Simulation summary

## In2TaNbP4Br4, two-dimensional (2D) nanosheet
DFT (PBEsol) results
remark: doubtful
electron affinity: 5.49 eV

## monoclinic Ir2Al9(001) slab in P2_1/c, 8.7 Å film
DFT (r2SCAN) results
workfunction: 4.43 eV

## trigonal In2AlP2As(11-20) slab in P3m1, 4.1 Å film
RPBE results
remark: doubtful: it includes the strain energy of another functional's geometry
γ_surf: 0.37 J m⁻²

## MoS2, S_Mo× center in a sheet, under +1.5% of biaxial strain in its plane, 36-atom cell
DFT (LDA) results
electron affinity: 5.24 eV

## trigonal Si3H in P-3m1, two-dimensional (2D) nanosheet, 2 layers
DFT (LDA) results
CBM effective mass: 0.21 m_0

## ReWMo2P4I4 in Pm
DFT (r2SCAN) results
near-Fermi-level density of states (DOS, window half-width ≈ 0.4 eV): 0.514 states/eV per atom

## monoclinic YTaO4 in C2/m, Hf_Ta center, 25% Hf
DFT (PBE) results
total magnetization of the cell: 1 μ_B
largest local spin magnetic moment μ_spin: 0.357 μ_B

## rhombohedral TiVO3 in R3c, Ti_V× center, 40-atom cell, from the pure elements
AM05 results
remark: not the ground state; doubtful: it includes the strain energy of another functional's geometry
formation enthalpy: -2.01 eV

## cubic In(110) slab in Im-3m, 13.5 Å film
RPBE results
remark: doubtful: it includes the strain energy of another functional's geometry
γ_surf: 0.20 J m⁻²
measured: In (I4/mmm): mean surface energy 0.63 J/m² (generally measured just below the melting point)

## AlAs(110) slab, 18.2 Å film
DFT (PBE) results
IP: 5.31 eV
measured: AlAs (F-43m): ionisation energy 6 eV

## rock-salt SrO(001) slab in Fm-3m, 13.0 Å film
DFT (PBEsol) results
IP: 3.67 eV

## monoclinic Zn4S2SeTe(010) slab in Cm, 10.1 Å film
DFT (PBE) results
mean distance to the closest neighbouring atom: 2.376 angstrom
height difference between the highest and lowest nuclei in the film: 8.908 angstrom
shortest interatomic contact: 2.275 angstrom

## cubic LiTbPb in F-43m
DFT (PBEsol) results
calculated band gap: 0.00 eV

## trigonal ordered PbS0.5Se0.5 in P3m1
DFT (PBEsol) results
lattice parameter a: 4.138 angstrom
lattice constant c: 7.395 angstrom
ρ_calc: 7.957 g/cm3
mean distance to the closest neighbouring atom: 2.961 angstrom
shortest interatomic contact: 2.923 angstrom

## Zr4TeS3Se4, two-dimensional (2D) nanosheet
PET-MAD-S 1.6 (machine-learned potential) results
remark: doubtful: the cell and its end members may not have kept one structure
ΔE_mix vs. isostructural 2D ZrSSe and 2D ZrTeSe: -0.316 meV per atom

## hexagonal Nb3C2N in P6_322
DFT (PBE) results
near-Fermi-level density of states (DOS, window half-width ≈ 0.4 eV): 0.454 states/eV per atom
mixing enthalpy with respect to P63/mmc NbN and P63/mmc NbC: -9.661 meV per atom

## tetragonal SnF2(001) slab in P4_12_12, 10.6 Å film
HSE03 results
IP: 6.21 eV

## rhombohedral ordered Ga0.5Al0.5N in R-3m
DFT (PBE) results
lattice parameter a: 2.951 angstrom
lattice constant c: 14.46 angstrom
ρ_calc: 5.696 g/cm3
mean distance to the closest neighbouring atom: 2.071 angstrom
mean bond length at the Al site for 6-fold coordination: 2.055 angstrom

## monoclinic TiVO4 in Pc, Va_Ti× center, 36-atom cell
DFT (PBE) results
mean radial shift ⟨Δr⟩ of the defect's first neighbours (negative if inward): 0.132 angstrom
maximum host-atom displacement: 0.453 angstrom

## tetragonal CdInGaSe4 in I-4
MACE-MPA-0+D3(BJ) (machine-learned potential) results
C44: 25.80 GPa
maximum zone-centre vibrational frequency of the computational cell: 229.4 cm^-1
polycrystalline Poisson's ratio ν (Hill average): 0.290
longitudinal sound velocity vl (polycrystalline): 3.387 km/s
transverse elastic wave velocity in the polycrystal: 1.841 km/s
θD from elastic constants: 203.7 K

## rhombohedral NaLaOSe(11-20) slab in R3m, 12.0 Å film
DFT (PBE) results
electron affinity: 2.34 eV

## monoclinic ZrSnS2Se2 in Pm, two-dimensional (2D) nanosheet, 2 layers
hybrid DFT (HSE06) results
remark: doubtful
electron affinity: 6.26 eV

## hexagonal NaSrP(10-10) slab in P-62m, 13.3 Å film
DFT (PBE) results
electron affinity: 2.11 eV

## VB, film, in (001) orientation,, about 9 Å thick, with W for the outermost V
DFT (PBE) results
workfunction: 4.29 eV

## tetragonal TiWO4(100) slab in I-4m2, 5.8 Å film
r²SCAN+SOC results
remark: doubtful: it includes the strain energy of another functional's geometry
γ_surf: 1.39 J m⁻²

## ilmenite-type NaNbO3 in R-3
revPBE results
remark: doubtful: it includes the strain energy of another functional's geometry
formation energy from the elements: -2.40 eV atom⁻¹
measured: NaNbO3 (Pbcm): formation enthalpy -1315.9 kJ/mol (298 K)

## alpha-SnO in P4/nmm
optB88-vdW results
near-Fermi-level density of states (DOS, window half-width ≈ 0.4 eV): 0.033 states/eV per atom

## orthorhombic TiB(001) slab in Pnma, 6.7 Å film
DFT (PBE) results
workfunction: 3.63 eV

## W4MoN5 in Amm2, S substituting for N (site 3 of 5), 10% S
DFT (PBE) results
lattice parameter a: 2.874 angstrom
unit-cell edge length b: 2.886 angstrom
lattice constant c: 27.04 angstrom
mean dopant–neighbour distance over the 6 closest atoms: 2.572 angstrom
relative change in volume per atom: 8.377 %

## orthorhombic In3PAs2(010) slab in Imm2, 6.3 Å film
WC results
IP: 4.89 eV

## rhombohedral TlYS2(11-20) slab in R-3m, 7.9 Å film
WC results
electron affinity: 2.96 eV

## tetragonal HfWTe8 in P422
MACE-MPA-0 (machine-learned potential) results
bulk modulus: 36 GPa